With rev-vdW-DF2, we obtain for LaZnGeI (No. 166) a ΔE_f of -1.00 eV atom⁻¹. Calculations on Cd₃Hg₂ZnTe₆ (No. 156) with Stillinger-Weber (force field) yield a volume of 32.8 Å³/atom. With rVV10, we obtain for C4H12Si (Pnma) a hole effective mass (harmonic mean over directions) of 2.084 m_e. Calculations on ZrTi3B2 (Cm) with r²SCAN yield a volume of 14.0 Å³/atom. Calculations on Al4Ni3Ag (P-4m2) with r²SCAN-L yield a calculated VBM–CBM gap of 0.00 eV. Calculations on Ag₃AsSe₄ (No. 215) with SG4 (remark: doubtful) yield a density of electronic states g(E) within roughly 0.2 eV on either side of the Fermi level of 0.464 states/eV per atom. With HSE06, we obtain for CoAu₃Al₄ (No. 164) a calculated VBM–CBM gap of 0.00 eV. With WC, we obtain for Ag5Au2 (C2/m) (+2% biaxial strain in the (100) plane, other dimensions held) a density of electronic states g(E) within roughly 0.2 eV on either side of the Fermi level of 0.275 states/eV per atom. Calculations on MgLaCu2Sb2 (P-3m1) with HSE06 yield a calculated VBM–CBM gap of 0.00 eV. Calculations on V₂Cr₂Al₅ (No. 71) (-1% biaxial strain in the (001) plane) with PET-OMat-S (machine-learned potential) yield a strain energy per atom of 2.157 meV atom⁻¹ and a mean in-plane stress (negative in compression) of -2.450 GPa. With PET-OMat-S (machine-learned potential), we obtain for V₃Pd₂Pt (No. 123) a volume of 14.2 Å³/atom. With r²SCAN, we obtain for Pd₈CuAuIn₆ (No. 139) (-1.5% uniaxial strain along [100], other dimensions held) a density of electronic states g(E) within roughly 0.4 eV on either side of the Fermi level of 0.323 states/eV per atom, a strain energy per atom of 2.643 meV atom⁻¹ and a stress along the uniaxial loading direction (positive for tension) of -3.323 GPa. With PBEsol, we obtain for Ga3Te4 (C2/m) a volume of 27.6 Å³/atom. Calculations on LaAlAs₂O₆ (No. 148) with MACE-MPA-0 (machine-learned potential) (remark: without LO-TO splitting) yield a highest phonon wavenumber at q = 0 (without LO–TO splitting) of 709 1/cm. Calculations on YPdAu₄ (No. 216) with SevenNet-0 (machine-learned potential) (remark: without LO-TO splitting) yield a highest phonon wavenumber at q = 0 (without LO–TO splitting) of 220 1/cm. With r²SCAN+rVV10, we obtain for Ni₂Pd₂Cu (No. 63) a net spin moment of 0.42 μ_B/atom.